Calculated properties

a-In2O3, O atom (bonded to 4 In at 2.13 to 2.30 Å), melt-quench model no. 2, without defects by DFT-r2SCAN (remark: such values missed their lab check; a learned potential made the glass) => quadrupole coupling C_Q of ¹⁷O 2.30 MHz, field-gradient asymmetry η 0.73
layer of N adatoms on the (110) surface of IrAl with mixed Al-Ir termination, slab cell with a surface area of 1.02 nm² by rev-vdW-DF2 (remark: not checked against measurements; the surface itself rearranges; at best metastable in rev-vdW-DF2) => mean formation energy per adsorbate (13.7 per nm², against N2(g)) 0.60 eV
amorphous In-Ga-Zn oxide (In:Ga:Zn = 3:1:1), O atom (bonded to 2 In, 1 Ga and 1 Zn; 3.69 Å from the defect) at interstitial H (charge -1; as a hydroxyl; nearest metals Zn at 2.3 Å, Zn at 2.4 Å, Ga at 2.5 Å, Ga at 2.6 Å and In at 2.6 Å) by DFT-r2SCAN (remark: such values missed their lab check; a learned potential made the glass; it may ionize in a larger cell; metals trap two of the electrons, and in HSE06 such forms are almost never as stable as charge +1) => quadrupole coupling C_Q of ¹⁷O 3.19 MHz, field-gradient asymmetry η 0.29
gas-phase reaction cyclo[C(CH2CH3)(SiI3)CHCHCHCH] → cyclo[C(CHCH3)CHCHCHCH] + SiHI3 by transition-state theory on CCSD(T)//PBE0-D3(BJ) with Lindemann falloff (remark: the same calculation in ωB97M-V missed its lab check on main-group rates) => log10 of the rate constant in s⁻¹ (300 °C, in 100 Pa of N2) -13.6
single Ru adatom at an A step (square microfacet) of Ru(0001) whose edge carries Ag in every third site by r²SCAN+rVV10 (remark: this method missed its lab check on barriers; the adatom is metastable, as it's lower once it enters or rearranges the surface; the program warned about an electronic state; the slab's magnetism may be an artefact; the added element's arrangement is assumed) => hopping barrier on the upper terrace 0.741 eV, barrier for descending the step by a hop, from its upper edge 0.828 eV, Ehrlich-Schwoebel barrier by a hop (descent saddle less terrace saddle) 0.532 eV, barrier for descending the step by exchange, from its upper edge 0.394 eV, Ehrlich-Schwoebel barrier by exchange (descent saddle less terrace saddle) 0.098 eV
clean (100)-oriented TiN surface, reaction [C2H3O2]* + Mo(NMe2)4 → NMe2* + [C2H3O2]Mo(NMe2)3* (Mo(NMe2)4 = tetrakis(dimethylamido)molybdenum) at a full inhibitor layer of acetic acid (bound by AcOH → C2H3O2* + ½ H2; 5.6 per nm²), in-plane cell area 1.78 nm² by optB88-vdW//r²SCAN+rVV10 (remark: not checked against measurements; from a constrained structure, not a true saddle; its electronic state is in doubt) => transition-state energy (relative to the separated reactants) 2.96 eV, activation barrier (from the adsorbed state) 3.69 eV
Pca2₁ ZrO2 with 6.25% Gd on cation sites, compensated by vacancies on 1.56% of O sites, lattice-matched to the polar phase's (001) plane under +3% biaxial strain, own minimum-energy orientation, cation disorder from a single Zr30Gd2O63 SQS by HSE06 on r²SCAN+rVV10 geometries (remark: not checked against measurements) => energy relative to the polar Pca21 film -24.4 meV per formula unit
gaseous MoO2(NEtMe)⁻, singlet, anion of: (ethylmethylamido)dioxomolybdenum by ωB97X-D3(BJ) => Hirshfeld charge on the Mo atom 0.36 e, Hirshfeld charge on each O atom -0.53 e, Hirshfeld charge on the ethylmethylamido ligand -0.31 e
interstitial-type H defect near the boundary of non-crystalline HfO2 on non-crystalline SiO2, amorphous HfO2 layer, 4.0 Å away from interface 2, bonded to 1 oxygen when the charge is +1 and to 3 hafnium when it is -1, Fermi level at the top of the valence band of amorphous HfO2, with respect to H2 molecules by HISS (remark: one site in one model; not checked against measurements) => formation energy (charge +1) -3.91 eV
low-density amorphous structure of InGaZnO4 at 5.24 grams per cubic centimetre, Ga atom (bonded to 4 O; 3.08 Å from the defect) at an O vacancy holding one H (charge +1; as H on metal; the missing O was bonded to 2 Ga and 1 Zn; nearest metals Ga at 1.9 Å, Zn at 2.7 Å, Ga at 3.1 Å, Zn at 3.2 Å and Ga at 3.3 Å) by DFT-r2SCAN (remark: such values missed their lab check; a learned potential made the glass) => quadrupole coupling C_Q of ⁷¹Ga -20.6 MHz, field-gradient asymmetry η 0.49
the reaction WOI2* → WOI* + I* on Si-terminated tetragonal WSi2(112) by harmonic transition-state theory on RPBE//rev-vdW-DF2 (remark: no saddle, as the path falls straight to the products) => log10 of the backward rate constant in s⁻¹ (300 °C, per site at unit coverages) 4.3
hexagonal lanthana (P-3m1, #164), lanthanum-site aluminum (AlLa), charge +1, spin 1/2, about Cs symmetry, nucleus: La with 7 O at 2.35 to 2.74 Å, 2.74 Å from the atom with the most spin, mean of 2 alike by PBEsol on HSE06 geometries => net spin on the atom (in its Voronoi cell) -0.005 electrons
Ge–Si bond oxidation in GeH(OH)2-SiH3 (SiGe cluster model) by aqueous H2O2, with 3 extra water molecules treated explicitly, 1 mol L⁻¹ etchant, oxidation via a multistep mechanism by r²SCAN-D4/SMD//B3LYP-D4 (remark: this method missed its lab check; ωB97M-V's barriers for Ge and SiGe are far above those from measured etch rates) => Gibbs energy barrier at 25 °C (largest rise from the reactants or any minimum reached first) 71.3 kJ/mol, log10 of the Eyring rate per bond in s⁻¹ (25 °C, 1 mol/L of etchant) 0.3
bare monoclinic HfO2(-111), F atom (bonded to 3 Hf of the surface) of reacted ClF3 (split into ClF (on O) and 2 × F (on Hf)), coverage 0.76 per nm² by HSE06 ΔSCF on r²SCAN+rVV10 geometries (remark: its lab check passed, but had no case like this; other products may be lower) => core-level F 1s binding energy (from the vacuum level of the adsorbate-free surface, calibrated to one measured line) 690.69 eV
beta-silicon nitride, nitrogen-site oxygen next to a silicon vacancy (ON–VSi), charge -3, Cs symmetry, atom: the defect's O, with 2 Si as neighbours by DFT-r2SCAN (remark: further local modes may be missing) => single-atom (Einstein) wavenumber (stiffest axis, with all other atoms held) 925 cm-1, single-atom (Einstein) wavenumber (middle axis, with all other atoms held) 522 cm-1, single-atom (Einstein) wavenumber (softest axis, with all other atoms held) 344 cm-1
amorphous multicomponent oxide with In, Ga and Zn cations in a mole ratio of 2:2:1, O atom (bonded to 3 In and 1 Zn; 2.64 Å from the defect) at interstitial H (charge -1; as H on metal; nearest metals In at 1.8 Å, In at 2.0 Å, Ga at 2.8 Å, In at 3.1 Å and Zn at 3.2 Å) by LAK on r²SCAN geometries (remark: such values missed their lab check; a learned potential made the glass; usually not the lowest form at this charge) => quadrupole coupling C_Q of ¹⁷O 2.27 MHz
ordered InAs0.25P0.75 (P-43m, #215), copper interstitial defect (Cu_i), alloy with ordered site occupancies by DD-RSH-CAM (remark: a lower state may be missing; this method missed its lab check) => highest stable charge 1 e, lowest stable charge 0.00 e
gaseous SiCl(NH3), name: amminechlorosilicon by r²SCAN-D4//ωB97X-D3(BJ) (remark: not checked against measurements) => vertical ionization energy 6.46 eV, adiabatic ionization energy 6.33 eV, adiabatic electron affinity (the anion is in loosely held pieces) 0.65 eV, anion vertical detachment energy (the anion is in loosely held pieces) 1.76 eV
rutile TiO2 with 1 Sn for Ti in 8 formula units, (110) film at 0% biaxial strain, space group C2/m, the ideal rutile cell's axes a ≤ b by DFT (LDA) (remark: the same calculation in r2SCAN+rVV10 missed its lab check; r2SCAN+rVV10 missed a lab check of how strain shifts anatase's soft mode; undoped rutile TiO2 comes out much too soft) => soft-mode frequency along a 33 cm-1, soft-mode frequency along b 33 cm-1, soft-mode frequency along c 93 cm-1, soft-mode share of the ionic permittivity along a 0.70, soft-mode share of the ionic permittivity along b 0.70, soft-mode share of the ionic permittivity along c 0.53
InGaZnO4:Ge (R3m, 11.1% substitution on the Ga site, [Ge] = 1.4×10²¹ cm⁻³), periodically doped crystal, Ga and Zn segregated by layer, neutral dopants, cell held at the pristine r2SCAN size and shape, no spin-orbit interaction by HSE06 on r²SCAN geometries (remark: not checked against measurements) => shift of the valence band edge on doping (aligned at the host's cores) -0.064 eV, spectral weight kept by the valence band edge 97 %, share of the valence band edge on Ge 0.1 %, shift of the conduction band edge on doping (aligned at the host's cores) -0.275 eV, spectral weight kept by the conduction band edge 99 %, share of the conduction band edge on Ge 3.7 %
MoF6* → MoF5* + F* on Mo(321) precovered with 10.8 H/nm², slab cell with a surface area of 1.11 nm² by harmonic transition-state theory on r²SCAN+rVV10//rev-vdW-DF2 (remark: the same calculation in rev-vdW-DF2 missed its lab check on clean surfaces' barriers; may be too fast, as any rise to the separated fragments isn't counted; further bonds break past the saddle) => log10 of the reaction probability per collision from the gas (300 °C, if the layer doesn't block it) 0.0
(2×2)-O_fcc/Ir(111) at θ_O = 0.25, C atom (bonded to 2 H, C and Ga; one of 3 alike) of intact adsorbed GaEt3, surface concentration Γ = 0.98 nm⁻² by r²SCAN ΔSCF on r²SCAN+rVV10 geometries (remark: its lab check passed, but had no case like this; at best metastable, as a reacted form is lower) => core-level C 1s binding energy (from the Fermi level, calibrated to one measured line) 282.78 eV
O vacancy holding one H in amorphous Ga-Zn oxide (Ga:Zn = 5:1), averaged over sites by HSE06 (relaxed in HSE06) (remark: a learned potential made the glass; not checked against measurements; the RPA puts such levels lower in energy) => transition level below conduction band (+1/-1) -0.07 eV, transition level below conduction band (+1/-1, after any downhill hop at each charge) -0.16 eV
F-substituted α-MoO3(010) (initially bare, 0.8 O replaced per nm², 2 F per replaced O), reaction O(surface) + 2 HF(g) → 2 F(surface) + H2O(g), 1.29 nm² slab cell by r²SCAN+rVV10 (remark: not checked against measurements; the slab may be too thin) => mean reaction energy (from zero up to this coverage) 0.00 eV